According to r2SCAN+rVV10 with PBEsol's Born charges and ε∞, rock-salt MgO with 2 Be for Mg in 16 formula units (one quasi-random cell, (001) film at -2% biaxial strain, space group P1, pseudocubic axes a ≤ b, single domain at 0 K and fixed strain) (remark: not checked against measurements; r2SCAN+rVV10 misses the rise in permittivity seen in real (Be,Mg)O films) has a secant permittivity along the film normal between ±1 MV/cm of 11.2, a field-induced polarization perpendicular to the film at 1 MV/cm, for the stiffer field polarity of 0.90 μC/cm² and an out-of-plane Wst at 1 MV/cm (stiffer field polarity) of 0.45 J/cm³.

At the rev-vdW-DF2//r2SCAN+rVV10 level, the reaction O-H* + HfCp(NMe2)3 → O-Hf(C5H5)(NMe2)2* + HNMe2 (HfCp(NMe2)3 = (cyclopentadienyl)tris(dimethylamido)hafnium) at a full inhibitor layer of methanesulfonic acid (bound by MeSO3H + OH* → CH3SO3* + H2O; 3.4 per nm²), less one molecule per cell, on amorphous SiO2 surface bearing 4.1 OH groups per nm² (supercell area of 1.45 nm²) (remark: not checked against measurements; one patch of a glass that a learned potential made; the slab has a lower form) shows an E(separated products) − E(separated reactants) of -0.39 eV.

According to r2SCAN meta-GGA, an O atom (bonded to 2 In and 2 Zn; 2.87 Å from the defect) at an O vacancy (charge 0; the missing O was bonded to 2 In and 2 Zn; nearest metals In at 1.4 Å, Zn at 2.1 Å, In at 2.7 Å, Zn at 3.2 Å and Zn at 3.3 Å) in amorphous oxide of In and Zn in the atomic ratio 1:3 (remark: such values missed their lab check; a learned potential made the glass; includes a lasting rearrangement of the glass) has a ¹⁷O quadrupole coupling C_Q (eQV_zz/h) of 3.36 MHz and an electric field gradient asymmetry parameter of 0.20.

At the LAK with a full core hole on r2SCAN geometries level, the O atom (of those within 4 Å) whose 1s level changes most at an O vacancy (charge +2) in non-crystalline In–Ga–Zn oxide with [In]:[Ga]:[Zn] = 1:3:6 (remark: such values missed their lab check; a learned potential made the glass; some sites aren't minima in HSE06; some sites include a lasting rearrangement of the glass) shows an O K-edge XAS onset energy averaged over 17 sites (at a cross section of 0.25 Mb, broadened by 1 eV, aligned to the experimental ZnO peak) of 531.86 eV, a photon energy at which the O K-edge absorption cross-section rises to 0.25 Mb (lowest of 17 sites, 1 eV broadening, calibrated on the experimental ZnO peak) of 530.78 eV, a highest O K-edge XAS onset energy among 17 sites (at a cross section of 0.25 Mb, broadened by 1 eV, aligned to the experimental ZnO peak) of 532.43 eV, an O K-edge NEXAFS onset scatter (1σ, N = 17 sites) of 0.47 eV, an O K-edge absorption onset averaged over the 3 sites bonded to 2 Ga and 1 Zn (0.25 Mb threshold, 1 eV broadening, calibrated to the measured ZnO peak) of 532.11 eV and an O K-edge XAS onset energy averaged over the 3 sites coordinated by 1 In, 1 Ga and 1 Zn (at a cross section of 0.25 Mb, broadened by 1 eV, aligned to the experimental ZnO peak) of 531.55 eV.

According to r2SCAN on HSE06 geometries, Ge on Si's site next to Zn on Si's site in diamond cubic Si (Fd-3m) (charge +1, spin 3/2, about C3v symmetry, nucleus: Si with 4 Si at 2.35 to 2.36 Å, 3.82 Å from the atom with the most spin, mean of 3 alike) (remark: the ground state is unsure; probably depends on the cell's size; sensitive to the k-mesh; the isotropic part lacks core polarization) has a ²⁹Si isotropic hyperfine coupling constant of -1.93 MHz and a ²⁹Si dipolar hyperfine coupling T (A∥ = a_iso + 2T) of -1.22 MHz.

According to B2GP-PLYP-D3(BJ)//ωB97X-D3(BJ), the gas-phase dissociative electron attachment e⁻ + TeH(SiMe3) → TeH + SiMe3⁻ (remark: not checked against measurements) has a reaction threshold energy from thermochemistry at 0 K of 2.15 eV.

According to harmonic transition-state theory on RPBE//rev-vdW-DF2, the reaction Ru(C6H6)(chd)* → Ru(cyclo[CH2CHCHCHCHCH])(C6H6)* + H* on Ru(0001) precovered with 7.5 O per nm² (1.59 nm² cell, chd: 1,3-cyclohexadiene) (remark: may be too fast, as any rise to the separated fragments isn't counted; the reactant is unbound in this method, so this means little) has a base-10 logarithm of the forward reaction rate constant in s⁻¹ at 200 °C of 3.7, a base-10 logarithm of the forward reaction rate constant in s⁻¹ at 300 °C of 5.3 and a base-10 logarithm of the forward reaction rate constant in s⁻¹ at 400 °C of 6.5.

According to HSE06+rVV10 on r2SCAN+rVV10 geometries, Na/1H-WS2 free-standing monolayer with two adjacent top-face S monovacancies (one Na atom) (adsorption from the upper side, 79 sheet atoms per supercell) has an E_HOMO vs. vacuum level on the side with the atom of -4.78 eV and an absolute LUMO level on the vacuum scale, atom side of -3.96 eV.

According to a collision-limit estimate on ωB97M(2)//PBE0-D3(BJ) with Lindemann falloff, the gas-phase reaction Al(N(CH3)2)(CH3)2 → Al(CH3)2 + N(CH3)2 (remark: not checked against measurements) has a log10 of the upper limit to the rate constant in s⁻¹ at 300 °C in 100 Pa of N2 of -17.3.

At the r2SCAN meta-GGA level, the 13 O atoms (those within 4 Å of the defect) at an O vacancy holding one H (charge +1; as H on metal; the missing O was bonded to 3 In; nearest metals In at 2.0 Å, In at 2.2 Å, In at 2.2 Å, Ga at 3.0 Å and Zn at 3.1 Å) in non-crystalline In–Ga–Zn oxide with [In]:[Ga]:[Zn] = 4:2:3 (remark: not checked against measurements; a learned potential made the glass; without the cell's charged background, about 0.2 eV higher per unit of positive charge) shows a mean O 1s binding energy shift in the initial-state approximation, relative to the same atoms without the defect of 0.19 eV.

At the ωB97X-D3(BJ) level, the reactant complex of the gas-phase protolysis Cu(iPr-amd) + N2H4 → Cu(NH2NH) + HiPr-amd (singlet; HiPr-amd: N,N'-diisopropylacetamidine, iPr-amd: N,N'-diisopropylacetamidinate) shows a S − S(separated reactants) at 298 K and 1 bar of -175.9 J/(mol K) and an overall charge on the first reactant's atoms by Hirshfeld (stockholder) partitioning of -0.14 e.

At the CCSD(T)//ωB97X-D3(BJ) level, ZnCl2 + HCOOH → Zn(HCOO)Cl + HCl (gas-phase protonolysis) shows a ΔrH(298 K) of 17.8 kJ/mol.